K2Mn3Br8 (C2/m) by r2SCAN+U+rVV10 shifted to the HSE06 gap -> refractive index at 589 nm (nearly perpendicular to the bc plane) 1.81, refractive index at 589 nm (at 4° from c) 1.83, refractive index at 589 nm (along b) 1.83
Hf2MoFe3 (R-3m) by r2SCAN -> computed band gap with spin-orbit coupling 0.00 eV
Ag9Au2Zn (P4/mmm) by r2SCAN -> resistivity times mean free path along worst axis 10.9 ×10⁻¹⁶ Ω m²
tetragonal CsF$_{8}$K$_{2}$Pa (I$\bar{4}$m2) by r2SCAN -> hole mass (in the ab plane) 14 m_e
trigonal O$_{8}$PdRe$_{2}$ (P$\bar{3}$) by r2SCAN+rVV10 -> effective density of valence states at 300 K 2.1e+20 per cm³, distance to the next valence band of its spin 0.11 eV, distance to the valence top of the other spin 0.74 eV
monoclinic ordered Sr$_{2.5}$Ca$_{0.5}$Bi$_{2}$ (C2/m) by r2SCAN+rVV10 -> elastic constant (C46) 0.0 GPa
monoclinic BaGeO$_{5}$Sn (C2/c) by r2SCAN -> electron density of states mass 0.35 m_e, effective density of conduction states at 300 K 5.3e+18 per cm³, distance to the next conduction band 2.46 eV, hole mass 3.2 m_e, hole density of states mass 6.9 m_e, effective density of valence states at 300 K 4.5e+20 per cm³
Tl2Ba4O6(CO3) (Cm) by HSE06 -> computed least direct gap 3.36 eV, computed band gap with spin-orbit coupling 2.71 eV, computed least direct gap with spin-orbit coupling 3.37 eV
tetragonal GaPt$_{4}$Sb$_{3}$Sr$_{2}$ (P$\bar{4}$m2) by r2SCAN -> reflectance (450 nm) 41 %, reflectance (550 nm) 52 %, reflectance (633 nm) 54 %, reflectance (650 nm) 56 %
C₁₀H₈CdClN₃O₂ (P-1) by r2SCAN+rVV10 -> gap slope with pressure -122 meV/GPa, computed gap slope with log volume 1.27 eV, computed least direct gap slope with log volume 1.07 eV, hydrostatic bulk modulus 10.4 GPa
KTbSnCl6 (P-31c) by r2SCAN+rVV10 -> distance to the next valence band 0.00 eV
tetragonal FeLaNSi (P4/nmm) by r2SCAN -> nearest neighbours (Si–N) 1.77 Å, nearest neighbours (Fe–Si) 2.35 Å, nearest neighbours (La–N) 2.50 Å
rhombohedral O$_{12}$Tm$_{6}$U (R$\bar{3}$) by r2SCAN shifted to the HSE06 gap -> refractive index at 589 nm (across c) 2.01, refractive index at 589 nm (along c) 1.96
Ni8RuSe8 (Fm-3m) by r2SCAN + SOC -> orbital moments (spins along a, Ni) 0.009 μB
rhombohedral B$_{15}$BaK$_{7}$O$_{30}$Y$_{2}$ (R32) by r2SCAN -> bulk over shear modulus 4.50, longitudinal sound speed 5.18 km/s, transverse sound speed 2.14 km/s, mean sound speed 2.43 km/s, Debye temperature 299 K, minimum lattice thermal conductivity 0.90 W/(m K)
orthorhombic CuIrZn$_{2}$ (Pmmn) by r2SCAN -> mean Bader basin volume (Ir) 19.2 Å³, mean Bader basin volume (Cu) 11.4 Å³, mean Bader basin volume (Zn) 10.9 Å³
monoclinic GeMgNa$_{2}$O$_{4}$ (Pc) by r2SCAN -> quadrupole coupling size (Ge) 2.24 MHz, highest NQR line (Ge) 0.348 MHz
Ti5NbMn4 (P4/mmm) by r2SCAN -> formation energy -0.1 eV/atom
CH3CoNa3O7P2 (P21/m) by r2SCAN+rVV10 -> distance to the next valence band of its spin 0.11 eV
hexagonal ErTlZn (P6$_{3}$/mmc) by r2SCAN -> shear modulus 46.2 GPa, Young's modulus 115 GPa, Poisson ratio 0.24, density 10.9 g/cm³, hydrostatic bulk modulus 71.4 GPa, universal anisotropy index 0.25
cubic AuLaYZn (F$\bar{4}$3m) by r2SCAN -> unscreened plasma energy of free electrons 4.42 eV, lowest plasmon 12.02 eV, plasmonic quality −ε1/ε2 at 633 nm 0.22, sunlight absorbed by an opaque piece 40 %, daylight through a 10 nm film 34 %, mean interband ε2 from 800 to 2500 nm 34
LuBiO4 (I41/a) by r2SCAN -> energy above hull 7 meV/atom, cohesive energy 5.17 eV/atom, density 9.75 g/cm³, formation energy with spin-orbit coupling -2.098 eV/atom
monoclinic LaMnO$_{6}$SrTi (Pc) by r2SCAN+U -> electron density of states mass 0.99 m_e, effective density of conduction states at 300 K 2.5e+19 per cm³, distance to the next conduction band of its spin 0.20 eV, hole mass 0.89 m_e, hole density of states mass 2.9 m_e, effective density of valence states at 300 K 1.2e+20 per cm³
tetragonal Cu$_{6}$PtRh (P4/mmm) by r2SCAN -> plasma frequency 5.49 eV, rms Fermi velocity 4.58 ×10⁵ m/s, resistivity times mean free path 8.51 ×10⁻¹⁶ Ω m²